Computed values

| Formula | Space group | Case | Theory | Remark | Result |
|---|---|---|---|---|---|
| gas-phase reaction LaS⁻ → La⁻ + S | - | - | ωB97M-V//ωB97X-D3(BJ) | not checked against measurements; an atom's spin-orbit lowering may be too small | fragmentation energy at 0 K 6.76 eV |
| amorphous SiO2 with 4.1 OH per nm², carrying the product of O-H* + Mo(C6H6)2 → O-Mo(C6H6)(C6H6·H)* | - | reaction Mo(C6H6)(C6H6·H)* + H2 → Mo(C6H6·H)(H2)* + C6H6 (with further changes of bonds, with the co-reactant's H-H bond parted), supercell area 1.45 nm², p$_{gas}$ = 10 Pa | transition-state theory on optB88-vdW//r²SCAN+rVV10 | not checked against measurements; a lower path may exist; from a constrained structure, not a true saddle; one patch of a glass that a learned potential made; the precursor's own reaction is doubtful; the slab has a lower form; with estimated vibrations | base-10 logarithm of the unimolecular rate constant from the adsorbed state in s⁻¹ at 250 °C 0.8 |
| Ga-doped rutile TiO$_2$ with 2 Ga replacing Ti and 1 O vacancy per 8 formula units | - | most stable candidate in the search, (110) layer of P1 symmetry locked in plane to the MoO$_2$ lattice | r²SCAN+rVV10 | not checked against measurements; for one orientation of the dopants | effective CN of Ti atoms 5.1; largest deviation of Ti from its ideal lattice site 0.30 Å; largest deviation of O from its ideal lattice site 0.21 Å |
| bare Rh(111) | - | C atom (bonded to 2 H and C, and to Rh of the surface; one of 2 alike) of intact adsorbed C2H4, coverage 1.01 per nm² | r²SCAN ΔSCF on r²SCAN+rVV10 geometries | - | BE(C 1s) relative to the Fermi edge with single-line experimental calibration 283.79 eV |
| thermal ALD of TiSi2 on Si-terminated C54-TiSi2(111) from TiCpCl3, then SiH3Cl | - | doses: 10 Pa for 2 s then 100 Pa for 10 s, with 5 s purges | a mean-field microkinetic model on r²SCAN+rVV10//rev-vdW-DF2 (worse than guessing on published processes) | this model missed its lab check; the model has no sink for the precursor's carbon, so any that stays limits growth; saturation is unsure, as dense layers rebuild the surface; no growth of TiSi2; that may be false, as this functional puts deposition too far uphill | net growth per cycle (GPC) of Si at 100 °C 0.00 atoms/nm²; net growth per cycle (GPC) of Ti at 100 °C 0.00 atoms/nm² |
| polar orthorhombic (Pca21) Hf0.5Zr0.5O2 with Lu on 6.25% of the cation sites and compensating vacancies on 1.56% of the O sites | - | (001) film at +2% biaxial strain, one quasi-random Hf15Zr15Lu2O63 cell, single domain, axis 1 the long one and 3 along the polarization as counted from fluorite | DFT (PBEsol) | not checked against measurements | elastic modulus C11 259 GPa; elastic modulus C22 347 GPa; elastic modulus C33 337 GPa; elastic modulus C23 108 GPa; elastic modulus C13 80 GPa; elastic modulus C12 84 GPa |
| a 6-atom Ag cluster on Ag(111) | - | lowest form found, unreacted with the surface | RPBE | the same calculation in r2SCAN+rVV10 missed its lab check | E$_b$/n relative to isolated adatoms (positive = attractive) 0.18 eV; adatom detachment energy (one atom, final state an isolated adatom) 0.28 eV; E/atom above the bulk metal 0.30 eV; E$_b$ = (E$_{slab}$ + n E$_{atom}$ − E$_{cluster}$/slab)/n 1.72 eV; E$_{frag}$ (4 + 2 atoms, fragments adsorbed) 0.51 eV; E$_{frag}$ (3 + 3 atoms, fragments adsorbed) 0.64 eV |
| melt-quenched amorphous InGaZnO$_4$ (quench rate 270 K/ps) | - | Ga atom (bonded to 4 O; 3.86 Å from the defect) at interstitial H (charge +1; as a hydroxyl; nearest metals Zn at 2.3 Å, Zn at 2.4 Å, Ga at 2.5 Å, Ga at 2.8 Å and In at 3.2 Å) | r2SCAN meta-GGA | not checked against measurements; a learned potential made the glass; without the cell's charged background, about 0.2 eV higher per unit of positive charge; with the core hole its sign may differ | initial-state Ga 1s core-level binding energy shift relative to the Ga average in the defect-free film 0.07 eV; initial-state contribution to the Ga 1s binding energy shift, referenced to the same atom with no defect present -0.14 eV |
| a parallel bilayer of InSe midway between AbbA BccB and AbbA CaaC stacking | - | sites lettered from the bottom, anions in capitals, in an applied vertical field D/ε0, positive upward, atoms held fixed | DFT-LDA | not checked against measurements | energy relative to AbbA BccB stacking at -2 V/nm 21.25 meV per unit cell; energy relative to AbbA BccB stacking at -1 V/nm 21.23 meV per unit cell; energy relative to AbbA BccB stacking at -0.4 V/nm 21.20 meV per unit cell; energy relative to AbbA BccB stacking at 0 V/nm 21.16 meV per unit cell; energy relative to AbbA BccB stacking at 0.4 V/nm 21.11 meV per unit cell; energy relative to AbbA BccB stacking at 1 V/nm 21.02 meV per unit cell |
| acetone adsorbed on bare Si(100), with buckled dimers (p(2×2)) | - | molecular adsorbate, areal density 0.85 nm⁻² | rev-vdW-DF2//r²SCAN+rVV10 | the same calculation in r2SCAN+rVV10 missed its lab check | adsorbate binding energy E$_b$ (more negative = stronger binding) -2.03 eV |
| perovskite compound SrTiO$_3$ | - | (110) film coherently strained to SrNbO$_3$, space group Cc | DFT-LDA | not checked against measurements; its symmetry isn't settled | strain energy relative to the unstrained cell 112.7 meV per formula unit; mean biaxial stress (negative if compressive) 9.1 GPa; biaxial strain (positive = tensile) 3.19 % |
| gas-phase ion-pair formation e⁻ + IrCp(PMe3) → IrCp⁻ + PMe3⁺ + e⁻ | - | - | ωB97M-V//ωB97X-D3(BJ) | not checked against measurements | thermochemical threshold at 0 K 9.57 eV |
| the gas-phase dissociation SbHCl⁺ → SbH + Cl⁺ | - | - | ωB97M-V//ωB97X-D3(BJ) | not checked against measurements | fragmentation energy at 0 K 7.67 eV |
| gaseous Te(OH)(OMe) | - | name: hydroxo(methoxo)tellurium | ωB97M-V//ωB97X-D3(BJ) | not checked against measurements | VIE 8.44 eV; adiabatic ionization potential 8.13 eV; EA_ad 1.08 eV; vertical detachment energy of the anion 2.76 eV |
| gaseous NsBu2 | - | name: di-sec-butylaminyl radical | ωB97M-V//ωB97X-D3(BJ) | - | energy of the optimised, rearranged cation relative to the vertically ionised molecule -4.12 eV; anion energy change on optimisation from the neutral molecule's geometry -0.17 eV |
| cubic AlOs | Pm-3m | native osmium interstitial (Os$_{i}$) | r²SCAN + dilute-defect thermodynamics | not checked against measurements; a host atom left its site as it relaxed; may not be converged with the cell's size | effective defect formation energy in the stoichiometric compound at low temperature 6.69 eV |